Simulation summary

With GW (G₀W₀@PBE), we obtain for WO3 (Pm-3m) (+1.6% uniaxial strain along [001]) a computed smallest direct gap of 2.120 eV. In experiments on unstrained WO3 (P21/c), the smallest direct gap is 3.5 eV (direct optical gap, photoelectrochemical).
With GGA-PBEsol, we obtain for Al₄Cu (Ccce, No. 68) (pressurized to 10 GPa) a volume of 15.0 Å³ per atom.
With PET-MAD-S 1.6 (machine-learned potential), we obtain for CrB-type nickel monoboride (uniaxial strain ε = +1.5% along [001]) a lowest zone-centre optic mode frequency (negative when imaginary) of 183.9 cm-1.
Calculations on fluorite-type cobalt disilicide (Fm3̄m, No. 225) ((001)-plane biaxial strain: +1.2%) with GFN1-xTB (tight binding) yield an E(ε) − E(0) of 1.993 meV per atom and a half-trace of the in-plane stress tensor (compression negative) of 1.924 GPa.